{"compound": "a-In–Ga–Zn–O with cation ratio In:Ga:Zn = 2:1:3", "system": "Zn atom (bonded to 4 O at 1.90 to 2.17 Å), defect-free quenched configuration #1", "method": "HSE06 on r²SCAN geometries", "remark": "such values missed their lab check; a learned potential made the glass", "quadrupole coupling C_Q of ⁶⁷Zn [MHz]": 29.2}
{"compound": "clean TiC(100) surface with an adsorbed Rh_6 cluster", "system": "most stable configuration found, no reaction with the surface", "method": "GGA-PBEsol", "remark": "the same calculation in r2SCAN+rVV10 missed its lab check; a larger cell may hold a lower, longer shape", "binding energy per atom against isolated adatoms (positive if bound) [eV]": 0.78, "energy per atom relative to the bulk metal [eV]": 0.83, "binding energy per atom against free atoms (positive if bound) [eV]": 5.85}
{"compound": "amorphous In-Ga-Zn oxide (In:Ga:Zn = 4:2:3)", "system": "O atom (neighbours Ga at 1.93 Å (which has 3 O), In at 2.07 Å (4 O), In at 2.09 Å (5 O), Zn at 2.21 Å (5 O); 2.95 Å from the defect) at an O vacancy holding one H (charge +1; as H on metal; the missing O was bonded to 1 In, 1 Ga and 1 Zn; nearest metals Ga at 1.9 Å, Zn at 2.3 Å, In at 2.6 Å, Zn at 3.0 Å and In at 3.5 Å)", "method": "LAK ΔSCF on r²SCAN geometries", "remark": "not checked against measurements; a learned potential made the glass; without the cell's charged background, about 0.2 eV higher per unit of positive charge", "core-level O 1s binding-energy shift (relative to its element's mean in the defect-free film) [eV]": 0.48}
{"compound": "dried a-SiO2 with strained, exposed Si sites and 1.4 free OH/nm²", "system": "reaction SiH3Cl → SiH3* + Cl* (opening one of the surface's Si-O bonds), 1.45 nm² of surface per supercell", "method": "r²SCAN+rVV10", "remark": "not checked against measurements; one patch of a glass that a learned potential made; the slab has a lower form", "reaction energy (from the separated reactants to the adsorbed products) [eV]": -1.38}
{"compound": "a-In–Ga–Zn–O with cation ratio In:Ga:Zn = 5:1:6", "system": "O atom (bonded to 1 In and 2 Zn at 1.97 to 2.09 Å), defect-free quenched configuration #3", "method": "HSE06 on r²SCAN geometries", "remark": "such values missed their lab check; a learned potential made the glass; the sign means little, as η is near 1", "quadrupole coupling C_Q of ¹⁷O [MHz]": 2.66}
{"compound": "a-Al2O3 (7.2 OH/nm²)", "system": "reaction O-H* + AlMe3 → O-AlMe2* + CH4 (AlMe3 = trimethylaluminium) at a full inhibitor layer of (dimethylamino)trimethylsilane (bound by SiMe3(NMe2) + H* → SiC3H9* + C2H7N; 2.7 per nm²), 1.11 nm² surface unit cell, gas-phase pressure of 10 Pa", "method": "transition-state theory on rev-vdW-DF2//r²SCAN+rVV10", "remark": "not checked against measurements; one patch of a glass that a learned potential made; the slab has a lower form; with estimated vibrations", "Arrhenius activation energy of the reaction from the adsorbed state (250 °C) [eV]": 0.49, "log10 of the rate constant of the reaction from the adsorbed state in s⁻¹ (250 °C)": 8.4, "log10 of the reverse rate constant in s⁻¹ (250 °C)": -7.8, "Arrhenius activation energy of desorption of the gaseous product (250 °C) [eV]": 0.02, "log10 of the rate constant of desorption of the gaseous product in s⁻¹ (250 °C)": 12.9, "log10 of the reaction probability per collision (250 °C)": -5.2}
{"compound": "bare amorphous InGaZnO4", "system": "C atom (bonded to 3 H and C; C-C 1.51 Å) of intact adsorbed AlMe2(OiPr), coverage 0.86 per nm²", "method": "PBEsol ΔSCF on r²SCAN+rVV10 geometries", "remark": "its lab check passed, but had no case like this; one small patch, and a learned potential made the glass", "core-level C 1s binding energy (from the vacuum level of the adsorbate-free surface, calibrated to one measured line) [eV]": 290.34}
{"compound": "splitting of CCCCC* into CCC* and C2* on the RuAl(100) surface with aluminum as the outermost layer", "method": "RPBE//rev-vdW-DF2", "remark": "not checked against measurements", "reaction energy (each species adsorbed separately) [eV]": 1.07}
{"compound": "3-atom Mo cluster on the Ag(111) surface", "system": "most stable configuration found, no reaction with the surface", "method": "r²SCAN+rVV10", "remark": "this method missed its lab check", "binding energy per atom against isolated adatoms (positive if bound) [eV]": 1.29, "energy to detach one atom as an isolated adatom [eV]": 1.73, "energy per atom relative to the bulk metal [eV]": 2.76, "binding energy per atom against free atoms (positive if bound) [eV]": 3.23}
{"compound": "a-In–Ga–Zn–O with cation ratio In:Ga:Zn = 1:1:2", "system": "Zn atom (bonded to 4 O; 3.55 Å from the defect) at interstitial H (charge +1; as a hydroxyl; nearest metals Zn at 2.4 Å, Zn at 2.6 Å, Zn at 2.9 Å, In at 2.9 Å and In at 3.4 Å)", "method": "r²SCAN", "remark": "not checked against measurements; a learned potential made the glass; without the cell's charged background, about 0.2 eV higher per unit of positive charge; with the core hole its sign may differ", "initial-state Zn 1s binding-energy shift (relative to its element's mean in the defect-free film) [eV]": 0.04, "initial-state Zn 1s binding-energy shift (relative to the same atom without the defect) [eV]": 0.09}
{"compound": "perovskite-type BaSnO3", "system": "(110) film at +2% biaxial strain, space group Cmmm, pseudocubic axes a ≤ b, single domain at 0 K and fixed strain", "method": "r²SCAN+rVV10 with PBEsol's Born charges and ε∞", "remark": "not checked against measurements", "permittivity between fields of ±1 MV/cm (normal to the film)": 18.1, "polarization induced by 1 MV/cm (normal to the film) [μC/cm²]": 1.51, "energy density stored at 1 MV/cm (normal to the film) [J/cm³]": 0.76}
{"compound": "B-Ta2O5", "space_group": "C2/c", "system": "Li_Ta, growth conditions chosen to minimise the dopant's formation energy, chemical potentials of -3.48 eV (Li) and -8.07 eV (Ta) referenced to the elements", "method": "r²SCAN with HSE06 band edges", "remark": "not checked against measurements", "formation energy with Fermi level in mid gap [eV]": 3.68}
{"compound": "H adsorbed on clean InP(110), coverage 8.2 nm⁻²", "system": "removal of one surface atom as InH(g), periodic surface cell, 1.47 nm² in area", "method": "r²SCAN+rVV10", "remark": "not checked against measurements; an upper bound", "removal energy (at the easiest site found, with any ligands taken from the surface) [eV]": 4.28}
{"compound": "amorphous In-Zn-O with In:Zn = 5:1", "system": "In atom (neighbours O at 2.10, 2.16, 2.18, 2.25 and 2.61 Å; H at 1.91 Å; nearest metal In at 3.11 Å; 1.91 Å from the defect) at an O vacancy holding one H (charge +1; as H on metal; the missing O was bonded to 3 In; nearest metals In at 2.1 Å, In at 2.3 Å, In at 2.5 Å, In at 3.1 Å and In at 3.2 Å)", "method": "r²SCAN", "remark": "such values missed their lab check, which had only other elements; a learned potential made the glass", "quadrupole coupling C_Q of ¹¹⁵In [MHz]": -197, "field-gradient asymmetry η": 0.29}
{"compound": "a-In–Ga–Zn–O with cation ratio In:Ga:Zn = 3:1:2", "system": "O atom (bonded to 1 In, 1 Ga and 2 Zn at 1.83 to 2.27 Å), defect-free quenched configuration #7", "method": "r²SCAN", "remark": "such values missed their lab check; a learned potential made the glass", "quadrupole coupling C_Q of ¹⁷O [MHz]": -2.63, "field-gradient asymmetry η": 0.53}
{"compound": "gas-phase reaction GaCl2(NEt2) → GaCl2(NHEt) + C2H4", "method": "ωB97M-V//PBE0-D3(BJ) in PySCF", "remark": "not checked against measurements", "activation enthalpy at 298 K (one step) [kJ/mol]": 305.7}
{"compound": "Si(111), with one H on each top Si atom", "system": "etch step F2(g) → F (on a further H) + F (on a further Si), with the surface's Si-H parted, which frees HF (the first reaction of F2 near the Si-Si back bond of (*Si)3SiF), 1.15 nm² cell", "method": "rev-vdW-DF2//r²SCAN+rVV10", "remark": "not checked against measurements", "reaction energy (from the separated reactants to the product) [eV]": -6.50}
{"compound": "Mo(110), with half a layer of O in threefold hollows (2×1)", "system": "C atom (in C4H9S; bonded to 2 H and 2 C; one of 2 alike) of reacted BuSH (split into C4H9S (on Mo) and H (on Mo)), coverage 0.89 per nm²", "method": "r²SCAN ΔSCF on r²SCAN+rVV10 geometries", "remark": "its lab check passed, but had no case like this; other products may be lower; the hole is probably overscreened in this small cell", "core-level C 1s binding energy (from the Fermi level, calibrated to one measured line) [eV]": 284.68}
{"compound": "CH2 adsorbed on clean cubic TaN(100) (distorted)", "system": "intact molecule, surface coverage 0.65 nm^-2", "method": "vdW-DF2", "remark": "the thin slab distorts; the surface is metastable, as it has a lower form", "shortest bond from adsorbate C to surface Ta [Å]": 2.25}
{"compound": "amorphous Si3N4 with 4.3×10¹⁴ cm⁻² NH2 and 4.3×10¹⁴ cm⁻² NH", "system": "inhibitor layer of isopropanol (bound by iPrOH → C3H7O* + H*, opening a bond of the surface), 1.16 nm² of surface per supercell", "method": "ωB97M-V//r²SCAN+rVV10", "remark": "r2SCAN+rVV10 missed its lab check on layers' densities and losses; one more molecule would fit; one patch of a glass that a learned potential made; sensitive to the site; the slab has a lower form; this layer may not form", "reaction energy per added molecule (from 0.9 to 1.7 per nm²) [eV]": -1.61, "reaction energy per added molecule (from 1.7 to 2.6 per nm²) [eV]": -0.83}
{"compound": "vapor-phase SiCl2 insertion into a bond of SiHCl3 producing SiHCl2SiCl3", "method": "transition-state theory with Eckart tunneling on CCSD(T)//ωB97X-D3(BJ)", "remark": "the same calculation in ωB97M-V missed its lab check on rates; may be far slower at low pressure", "log10 of the rate constant in cm³ molecule⁻¹ s⁻¹ (100 °C, high-pressure limit)": -23.2, "log10 of the rate constant in cm³ molecule⁻¹ s⁻¹ (200 °C, high-pressure limit)": -21.5, "log10 of the rate constant in cm³ molecule⁻¹ s⁻¹ (300 °C, high-pressure limit)": -20.3, "log10 of the rate constant in cm³ molecule⁻¹ s⁻¹ (400 °C, high-pressure limit)": -19.5}
{"compound": "Pd2Si", "space_group": "P-62m", "system": "free-standing 0.65 nm thick (11-20) film, 10 atomic layers, unlike faces with the top one Pd-terminated and cut 0.44 Å above the next Pd layer, 300 K, current along [0001], by projection on atomic spheres", "method": "r²SCAN", "share of the ballistic conductance (layer 1 from the top, Pd) [%]": 7.2, "share of the ballistic conductance (layer 2 from the top, Pd) [%]": 17.6, "share of the ballistic conductance (layer 3 from the top, Pd) [%]": 7.8, "share of the ballistic conductance (layer 4 from the top, Si) [%]": 7.8, "share of the ballistic conductance (layer 5 from the top, Pd) [%]": 12.5, "share of the ballistic conductance (layer 6 from the top, Pd) [%]": 5.4}
{"compound": "4H-SiC(000-1) with single-bilayer steps and hydrogen passivation everywhere but the reaction site", "system": "reaction H(g) + Cl* → HCl(g) (abstraction by a radical) at a surface Si atom at a step's edge, with an H-terminated Si neighbour, 2.62 nm² supercell", "method": "transition-state theory on RPBE//r²SCAN+rVV10", "remark": "r2SCAN+rVV10 missed its lab check on barriers", "log10 of the rate of crossing the barrier in s⁻¹ (from the gas at 1 Torr, per free site, 1100 °C)": 4.2, "log10 of the rate of crossing the barrier in s⁻¹ (from the gas at 1 Torr, per free site, 1350 °C)": 4.4, "log10 of the rate of crossing the barrier in s⁻¹ (from the gas at 1 Torr, per free site, 1600 °C)": 4.6}
{"compound": "the product complex of the gas-phase ligand exchange ZnCl2 + AlI3 → ZnClI + AlClI2", "system": "singlet", "method": "ωB97M-V//ωB97X-D3(BJ)", "remark": "not checked against measurements", "enthalpy at 298 K relative to the separated reactants [kJ/mol]": -155.0}
{"compound": "aqueous [MoOF3(HF)(H2O)]", "system": "distorted octahedral, doublet", "method": "ωB97M-V/SMD//B3LYP-D4 with no outer waters", "lowest Wiberg bond order from Mo to F": 0.60, "highest Wiberg bond order from Mo to F": 0.62, "Wiberg bond order from Mo to HF": 0.07, "Wiberg bond order from Mo to oxo": 2.00, "Wiberg bond order from Mo to water": 0.36}
{"compound": "otherwise clean germanium (001)-(2×1) surface whose top atomic layer is silicon", "system": "reaction Cl* + H* → HCl(g) (recombinative desorption) at neighbouring atoms of two dimers in one row (Si-Cl and Si-H), slab model with a 2.56 nm² lateral cell", "method": "RPBE//r²SCAN+rVV10", "remark": "not checked against measurements; a state with two lone dangling bonds may have a lower, spin-polarized form", "reaction energy (to the separated products) [eV]": 1.99, "reaction energy (to the adsorbed products, before desorption) [eV]": 1.95, "desorption energy of the gaseous product [eV]": 0.04}
{"compound": "XeF2 on hydroxylated m-HfO2(-111) (2.3 terminal OH, 2.3 bridging OH, 2.3 H2O per nm²)", "system": "coverage 0.76 per nm², reacted: split into Xe (unbound) and 2 × F (on Hf), 2 Xe-F bonds opened", "method": "rev-vdW-DF2//r²SCAN+rVV10", "remark": "not checked against measurements; other products may be lower", "reactive adsorption energy from the gas (negative if exothermic) [eV]": -2.30}
{"compound": "gaseous MoCl4(OMe)", "system": "name: tetrachloro(methoxo)molybdenum", "method": "binary-encounter-Bethe (BEB) theory on Hartree-Fock orbitals with an ωB97M-V threshold", "remark": "not checked against measurements; its ionization threshold is unsure; Hartree-Fock's electronic state may differ from DFT's", "total electron-impact ionization cross section at 70 eV [Å²]": 19.7, "total electron-impact ionization cross section at 100 eV [Å²]": 19.3, "total electron-impact ionization cross section at 200 eV [Å²]": 15.4, "total electron-impact ionization cross section at 500 eV [Å²]": 9.05, "total electron-impact ionization cross section at 1000 eV [Å²]": 5.49}
{"compound": "Ge (Fd-3m) with Ga on 1.85% of the Ge sites (8.1×10²⁰ cm⁻³)", "system": "periodic array of neutral dopants, at the undoped r2SCAN lattice, no spin-orbit coupling, conduction band edge taken at L", "method": "HSE06 on r²SCAN geometries", "remark": "not checked against measurements", "energy of the conduction valley at Γ relative to the band edge (undoped host) [eV]": -0.035, "change on doping in the energy of the conduction valley at Γ relative to the band edge [eV]": 0.016, "energy of the conduction valley at 0.81 of the way from Γ to X relative to the band edge (undoped host) [eV]": 0.318, "change on doping in the energy of the conduction valley at 0.81 of the way from Γ to X relative to the band edge [eV]": -0.009}
{"compound": "amorphous SiBCN network in which 8% of the atoms are hydrogen (simulation cell Si28B24N54C8H10)", "system": "reaction Si-N + HF → Si-F + H-N of one molecule with one Si-N bond, for a single 1.86 Å bond selected for its low transition-state energy, attacked Si coordinated by 3 N and 1 C, leaving N by 3 Si at 107° and 119° to that bond", "method": "PBE0-D3(BJ) on r²SCAN+rVV10 geometries", "remark": "the same calculation in r2SCAN+rVV10 missed its lab check on reaction energies; the glass is a bond-switching model; this glass's gap and easiest reactions may be those of defects; the attacked bond doesn't fully break", "reaction energy (from the free gas and the empty glass, negative if favourable) [eV]": -2.11}
{"compound": "OH/H2O-terminated GaN(0001) (3:1, one ligand on every top Ga) after HCl adsorption at 3.8 nm⁻²", "system": "removal of one surface atom as NH3(g), periodic surface cell, 1.05 nm² in area", "method": "RPBE//r²SCAN+rVV10", "remark": "not checked against measurements; a rebuilt layer, which a real surface needn't reach; an upper bound; the polar slab has an unscreened field; the starting surface has a lower form", "removal energy (at the easiest site found, with any ligands taken from the surface) [eV]": 1.27}
{"compound": "gas-phase dissociative ionization e⁻ + nPrCHO → nPr + HCO⁺ + 2 e⁻", "system": "parent molecule: butanal", "method": "r²SCAN-D4//ωB97X-D3(BJ)", "thermochemical threshold energy at 0 K [eV]": 11.71}